Simulation summary

* WIrRh2 (space group Cmcm): PET-OMat-S (machine-learned potential) transverse acoustic velocity vT in polycrystalline form 3.084 km/s, elastic-constant Debye temperature TD 420.1 K
* In5NAs4 (space group Imm2): PBEsol transverse acoustic velocity vT in polycrystalline form 2.180 km/s, elastic-constant Debye temperature TD 247.9 K
* Hf8Ag2CuNi (space group I4/mmm): PBEsol transverse acoustic velocity vT in polycrystalline form 2.153 km/s, elastic-constant Debye temperature TD 269.3 K
* ordered Hg0.4Mg0.6S0.4Te0.6 (space group Imm2): PBEsol transverse acoustic velocity vT in polycrystalline form 1.625 km/s, elastic-constant Debye temperature TD 176.9 K
* Zr3SeS2 (space group R32): PBEsol transverse acoustic velocity vT in polycrystalline form 3.724 km/s, elastic-constant Debye temperature TD 469.4 K
* Sr2LaTaO6 (space group C2/m): PBEsol transverse acoustic velocity vT in polycrystalline form 2.716 km/s, elastic-constant Debye temperature TD 368.3 K
* Ba3MgCd2O6 (space group C2): PBEsol transverse acoustic velocity vT in polycrystalline form 2.071 km/s, elastic-constant Debye temperature TD 263.4 K
* ordered K0.5Na1.5HOCl (space group Pm): PBEsol transverse acoustic velocity vT in polycrystalline form 1.963 km/s, elastic-constant Debye temperature TD 258.4 K
* AgHg2InSe3S (space group Cm): PBEsol transverse acoustic velocity vT in polycrystalline form 1.468 km/s, elastic-constant Debye temperature TD 164.1 K
* Rh2PtCoAl4 (space group R-3m): PBEsol transverse acoustic velocity vT in polycrystalline form 2.507 km/s, elastic-constant Debye temperature TD 357.8 K
* Na2Al2Se3S (space group P1): PET-OMat-S (machine-learned potential) transverse acoustic velocity vT in polycrystalline form 1.847 km/s, elastic-constant Debye temperature TD 205.6 K
* Tb2MnCo3Si4 (space group C222): PET-OMat-S (machine-learned potential) transverse acoustic velocity vT in polycrystalline form 3.354 km/s, elastic-constant Debye temperature TD 450.4 K